Calculations on MgRh2S4 (Fd-3m) with r2SCAN yield a crystal density of 4.60 g/cm^3, a decomposition energy (negative if stable) of 31 meV per atom and a cohesive energy of 4.37 eV/atom.